First-principles data

Task: estimate the PBE0-D3(BJ)/SMD//B3LYP-D4 result for GeH(SiH3)F-H + OH⁻ (aqueous Ge-H cleavage, SiGe cluster model) (1 M etchant, 3 more waters treated explicitly, associative channel) (remark: this method missed its lab check).
Answer: ΔGRC relative to isolated reactants (T = 25 °C) 32.1 kJ/mol, relative Gibbs energy of intermediate 1 (adduct, 25 °C, separated reactants = 0) -2.6 kJ/mol, ΔG(separated reactants → Int2) at 25 °C, with the bond cleaved and a new substituent on the central atom 86.0 kJ/mol and relative Gibbs energy of the post-reaction complex (25 °C, separated reactants as zero) -10.7 kJ/mol